regular Si-Si bond with added 2 H near the interface of SiO2 on relaxed Si0.25Ge0.75(001), 0.7 Å deep in Si0.25Ge0.75, measured from interface 2 | r2SCAN (remark: one site in one model; one charge is only metastable; the passivant doesn't stay bonded at the defect; the defect moves or rebonds away from this site; the same calculation in HSE06 missed its lab check) | thermodynamic charge transition level ε(+2/+1) referenced to the Si0.25Ge0.75 valence band maximum: -0.47 eV | thermodynamic charge transition level ε(+1/0) referenced to the Si0.25Ge0.75 valence band maximum: -2.81 eV